Calculated properties

Task: estimate the optB86b-vdW result for the (110) surface of tetragonal WGeSi (#107) (thickness t = 7.0 Å) (remark: doubtful: it includes the strain energy of another functional's geometry).
Answer: surface formation energy 2.23 J/m^2